Simulation summary

When Al2Ga2NPAs2 (C2) is calculated with DFT-r2SCAN, the cell volume per atom is 18.6 A^3/atom. When Cu2TiF6 (P-31m) is calculated with DFT-HSE06, the cell volume per atom is 12.3 A^3/atom. We ran HSE06+D3(BJ) on ordered Sr$_{0.5}$Ca$_{1.5}$SCl$_2$ (Pm) and found that its cell volume per atom is 25.6 A^3/atom. When AuV$_8$ (I4/mmm) is calculated with PET-OMAD-S (machine-learned potential), the cell volume per atom is 13.4 A^3/atom.